Calculated properties

Eu(H2PO4)2 (P1) by r2SCAN+rVV10 shifted to the HSE06 gap => refractive index (589 nm, 38° from c) 1.58, refractive index for 589 nm light polarised at an angle of 14° to the a-axis 1.62, 589 nm refractive index along an indicatrix axis inclined at 50° to b 1.63
Rb3PbCr2Cl9 (C2) by r2SCAN+U+rVV10 shifted to the HSE06 gap => refractive index for 589 nm light polarised at an angle of 25° to the a-axis 1.88, refractive index (589 nm, 23° from c) 1.98, refractive index for 589 nm light polarised parallel to the b-axis 1.98
Sc2CBr2 (P-3m1) by r2SCAN+rVV10 shifted to the HSE06 gap => index of refraction at 589 nm for light polarized perpendicular to the c-axis 3.88, c-axis refractive index at 589 nm 2.78
La4Mn5Si4O22 (C2/m) by r2SCAN+U shifted to the HSE06 gap => refractive index at 589 nm for light polarized nearly perpendicular to the ab plane 2.04, refractive index for 589 nm light polarised at an angle of 7° to the a-axis 2.10, refractive index for 589 nm light polarised parallel to the b-axis 2.15
Sr3Mn2ZrO9 (P-3m1) by r2SCAN+U shifted to the HSE06 gap => index of refraction at 589 nm for light polarized perpendicular to the c-axis 2.38, c-axis refractive index at 589 nm 2.39
Ca3OTe2 (C2/c) by r2SCAN+rVV10 shifted to the HSE06 gap => refractive index for 589 nm light polarised parallel to the b-axis 2.39, refractive index for 589 nm light polarised at an angle of 34° to the a-axis 2.43, refractive index (589 nm, 38° from c) 2.46
C11H10N4O3S2 (P-1) by r2SCAN+rVV10 shifted to the HSE06 gap => refractive index at 589 nm nearly parallel to a* 1.58, 589 nm refractive index along an indicatrix axis inclined at 26° to b 1.92, refractive index (589 nm, 17° from c) 2.16
Lu2NiGeO6 (R-3) by r2SCAN+U shifted to the HSE06 gap => index of refraction at 589 nm for light polarized perpendicular to the c-axis 2.05, c-axis refractive index at 589 nm 2.00